Simulation summary

Zn2CdO3 (Imm2) ((001) plane strained biaxially by +2%) was studied in PBE0@PBE, where its calculated VBM–CBM gap equals 2.19 eV.
Within PET-OMat-S (machine-learned potential), WPtSe4 (P2/m) (remark: doubtful: it includes the strain energy of another functional's geometry) is found to have a formation energy per atom of -0.20 eV atom⁻¹.
Within DFT-r2SCAN, PdCo2F6 (Cmce) is found to have a magnetization M of 0.00 μ_B/atom.
willemite-II trisilicon tetranitride ((111) plane strained biaxially by +2.4%) was studied in PBE0@PBE, where its calculated VBM–CBM gap equals 5.81 eV. In experiments on unstrained Si3N4 (amorphous), the band gap is 5.0 eV (stoichiometric).
Within DFT-PBE, C3Si5 (Pm) is found to have a calculated density of 2.853 g/cm^3, an average nearest-neighbor distance ⟨dNN⟩ of 1.843 Å, a cell parameter a of 5.761 Å, a unit-cell parameter b of 3.177 Å, a lattice parameter c of 5.920 Å and an angle β between the conventional lattice vectors a and c of 108.6 °.
Within DFT-PBEsol, Ti2WNbO8 (Pm) is found to have a calculated VBM–CBM gap of 0.00 eV.
Within DFT (LDA), monoclinic HfO2 (P21/c) is found to have a total-energy difference E − E_Pca21 of -12.38 meV per atom.
CrTi3Rb2O9 (C2/m) was studied in PBE+U, where its formation energy per atom equals -2.93 eV atom⁻¹.
Within r2SCAN+rVV10, Al2ScLuO6 (P4/mmm) is found to have an effective mass of electrons of 0.74 m_0.
ilmenite sodium metaantimonate (R-3) was studied in DFT-PBE, where its Hill-averaged shear modulus GH equals 34.40 GPa, its Hill-averaged Young's modulus equals 88.88 GPa, its single-crystal elastic constant C11 equals 193.1 GPa, its single-crystal elastic constant C12 equals 84.33 GPa and its single-crystal elastic constant C13 equals 21.60 GPa.
Within PET-OMat-S (machine-learned potential), Ta5W3 (Cmm2) is found to have a lowest optical phonon frequency at Γ (imaginary shown as negative) of 33.39 cm-1.
Within DFT-PBEsol, Zn4CuMgO6 (P3m1) is found to have a magnetization M of 0.00 μ_B/atom.